Q: What does HSE06@PBE give for ordered Mg$_{0.5}$Hg$_{0.5}$S [P$\bar{4}$m2]?
A: The theoretical direct band gap is 2.123 eV.

Task: estimate the MACE-MPA-0 (machine-learned potential) result for ordered Ta$_{0.25}$Nb$_{0.75}$ [Pm$\bar{3}$n].
Answer: bulk modulus B$_0$ 183 GPa

Q: What does RPBE give for Ti2Mo2CN [I-4m2]?
A: The density of states within about 0.2 eV of the Fermi energy is 0.832 states/eV per atom.

Task: estimate the MACE-MPA-0 (machine-learned potential) result for SrCaCo$_2$O$_5$ [Pmmm].
Answer: mean atomic volume 12.5 Å³ per atom

Task: estimate the DFT (LDA) result for ScTaFe$_3$Pt$_3$ [P$\bar{4}$m2] (under biaxial strain of +2% in the (001) plane).
Answer: density of states within about 0.2 eV of the Fermi energy 0.706 states/eV per atom, spin polarisation near the Fermi level -83.78 % and maximum site-projected spin moment 2.154 μB

Q: What does rev-vdW-DF2 give for Ge$_2$As$_2$Te$_5$ [P$\bar{3}$m1] (under 1.5 GPa)?
A: The mean atomic volume is 26.8 Å³ per atom.

Q: What does DFT (PBE) give for Hf$_2$RuNi [Immm]?
A: The density of states within about 0.4 eV of the Fermi energy is 0.770 states/eV per atom.

Q: What does SevenNet-l3i5 (machine-learned potential) give for CdZnO2 [P3m1]?
A: The formation energy from the elements is -1.18 eV atom⁻¹.